[transition-state theory on r²SCAN+rVV10] (001)-oriented monoclinic HfO2 with an aminated surface of 3.8 NH2 bridges and 3.8 OH bridges per nm², RuO4 adsorbed, 1.06 nm² supercell (remark: not checked against measurements; includes a rearrangement of the surface; the slab has a lower form): Arrhenius activation energy of molecular desorption (250 °C) = 0.84 eV, log10 of the prefactor of molecular desorption in s⁻¹ (250 °C) = 17.2, log10 of the rate constant of molecular desorption in s⁻¹ (150 °C) = 7.2, log10 of the rate constant of molecular desorption in s⁻¹ (250 °C) = 9.2, log10 of the rate constant of molecular desorption in s⁻¹ (350 °C) = 10.4, log10 of the rate constant of molecular desorption in s⁻¹ (450 °C) = 11.3
[transition-state theory on r²SCAN+rVV10] TiN (100), bare, tricarbonyl(trimethylenemethane)ruthenium adsorbed on a full inhibitor layer of diethyl disulfide (bound by Et2S2 → 2 C2H5S*; 2.8 per nm²), less one molecule per cell,, 1.78 nm² supercell (remark: not checked against measurements; with estimated vibrations): Arrhenius activation energy of molecular desorption (250 °C) = 0.81 eV, log10 of the prefactor of molecular desorption in s⁻¹ (250 °C) = 17.5, log10 of the rate constant of molecular desorption in s⁻¹ (150 °C) = 7.8, log10 of the rate constant of molecular desorption in s⁻¹ (250 °C) = 9.7, log10 of the rate constant of molecular desorption in s⁻¹ (350 °C) = 10.9
[transition-state theory on rev-vdW-DF2//r²SCAN+rVV10] bare Ru(10-10), tetrakis(dimethylamido)hafnium adsorbed, 0.92 nm² cell (remark: this method missed its lab check on desorption; crowded by its periodic images; its electronic state is in doubt; r2SCAN+rVV10's magnetism here may be an artefact): Arrhenius activation energy of molecular desorption (250 °C) = 4.06 eV, log10 of the rate constant of molecular desorption in s⁻¹ (150 °C) = -24.7, log10 of the rate constant of molecular desorption in s⁻¹ (250 °C) = -15.4, log10 of the rate constant of molecular desorption in s⁻¹ (350 °C) = -9.2, log10 of the rate constant of molecular desorption in s⁻¹ (450 °C) = -4.7
[transition-state theory on HSE06-D3(BJ)//r²SCAN+rVV10] α-cristobalite SiO2(101) slab terminated by single silanols at a coverage of 4.9 nm⁻², methoxo(methyl)bis(methylcyclopentadienyl)hafnium adsorbed, 1.63 nm² supercell (remark: not checked against measurements): Arrhenius activation energy of molecular desorption (250 °C) = 1.12 eV, log10 of the rate constant of molecular desorption in s⁻¹ (150 °C) = 6.2, log10 of the rate constant of molecular desorption in s⁻¹ (250 °C) = 8.7, log10 of the rate constant of molecular desorption in s⁻¹ (350 °C) = 10.5, log10 of the rate constant of molecular desorption in s⁻¹ (450 °C) = 11.7